Calculated properties

crystal, symmetry, system, functional, remark, result
monoclinic Rh-Pt-Bi compound RhPt₂Bi₄, "C2/m, No. 12", "neutral Bi-site vacancy (5-fold site), 28-atom supercell, elemental reference states", hybrid DFT (HSE06), doubtful: it includes the strain energy of another functional's geometry, energy of formation 2.35 eV
(010) monoclinic Cs₂Cd₂OSe₂ surface, "C2/m, No. 12", t_film = 8.7 Å, r2SCAN+D4, -, theoretical minimum direct band gap 2.042 eV
orthorhombic SnSiGe₂, "Pmm2, No. 25", "neutral Sn antisite on the Si site (site 3 of 3), periodic cell with 32 atoms", AM05, "doubtful: the k-points may have missed a band edge, or a crossing of bands", theoretical HOMO-LUMO energy gap ΔE_HL 0.124 eV
tetragonal AgBiF₄ (silver bismuth fluoride), "I4₁md, No. 109", "(100) slab, t_film = 11.5 Å", HISS+SOC, -, theoretical band-gap energy 3.99 eV
(010) orthorhombic SnSi₃CGe₃ surface, "Amm2, No. 38", t_film = 16.5 Å, hybrid DFT (HSE06), -, work function Φ 4.67 eV
tetragonal Ba-Rh-Ir-Sn compound BaRhIrSn₂, "P4/nmm, No. 129", -, hybrid DFT (HSE06), -, theoretical band-gap energy 0.00 eV
rhombohedral Mo₂CoNiSi₂ (molybdenum cobalt nickel silicide), "R3m, No. 160", -, HSE12s, -, theoretical band-gap energy 0.00 eV
CeSbTe, -, "(001) film, about 9 Å thick, with S for the outermost Te", DFT (r2SCAN), -, work function Φ 4.47 eV